Computed values

Pt₄Ir (001) surface (I4/m), 3.9 Å thick film
functional: LDA
E_vac − E_F: 6.0 eV

NiRuSi (P-62m)
functional: PET-OMat-S (machine-learned potential)
wavenumber of the lowest-lying optical phonon at the Brillouin zone centre (negative if imaginary): 89.07 1/cm

RuCoPd2Si8 (P2/m), neutral Co-on-Pd antisite (site 1 of 2), 24-atom cell
functional: PW91
density of states within about 0.4 eV of the Fermi energy: 0.325 states/eV per atom

Bi₂Au (111) surface (Fm-3m), 8.2 Å thick film
functional: GGA-PBEsol
density of states within about 0.2 eV of the Fermi energy: 0.444 states/eV per atom